formula & case & method & remark & result \\
\hline
amorphous SiO2 with 4.1 OH per nm², carrying the product of O-H* + Ru(EtCp)(dmpd) → O-Ru(EtCp)* + Hdmpd & reaction Ru(EtCp)* + H2 → RuH(EtCp)* + H* (with that H on an atom that held the fragment), 1.45 nm² cell, gas at 10 Pa & transition-state theory on rev-vdW-DF2//r2SCAN+rVV10 & not checked against measurements; one patch of a glass that a learned potential made; the precursor's own reaction is doubtful; the reference surface isn't in its lowest form; the reference surface relaxed to a lower form; the slab has a lower form & log10(k/s⁻¹) from the adsorbed state at 250 °C 5.0 \\
amorphous Si3N4 surface with 4.3 NH2 nm⁻² and 4.3 NH nm⁻² & reaction Mo(CO)6 → MoC6O6(NH2)* (in which the surface's Si-N bond parts, with what it took from the surface in brackets) at a full inhibitor layer of 1,2,4-triazole (bound by triazole + NH2* → C2H2N3* + NH3; 3.4 per nm²), less one molecule per cell,, surface cell area 1.16 nm², p = 10 Pa & transition-state theory on rev-vdW-DF2//r2SCAN+rVV10 & not checked against measurements; its edge-sharing tetrahedra may be unusually reactive; one patch of a glass that a learned potential made; the slab has a lower form; with estimated vibrations & log10(k/s⁻¹) from the adsorbed state at 250 °C -7.5 \\
amorphous HfO2 with 6.7 OH per nm² & reaction O-H* + MoCl5 → O-MoCl4* + HCl at a full inhibitor layer of butanethiol (bound by BuSH + OH* → C4H9S* + H2O; 3.3 per nm²), 1.19 nm² cell, gas at 10 Pa & transition-state theory on rev-vdW-DF2//r2SCAN+rVV10 & not checked against measurements; from a constrained structure, not a true saddle; one patch of a glass that a learned potential made; the products lie above the transition state; with estimated vibrations & log10(k/s⁻¹) from the adsorbed state at 400 °C 1.4 \\
amorphous Al2O3 with 7.2 OH per nm², carrying the product of MoF6 → MoF5* + F* (with one of the surface's O pulled off it and onto the Mo in the product's settled form, so that the unit has no bond to the surface) & reaction MoOF5* + H2 → MoHF5(OH)*, surface cell area 1.11 nm², p = 10 Pa & transition-state theory on optB88-vdW//r2SCAN+rVV10 & not checked against measurements; one patch of a glass that a learned potential made; the precursor's own reaction is doubtful; the slab has a lower form; with estimated vibrations & log10(k/s⁻¹) from the adsorbed state at 250 °C -11.6 \\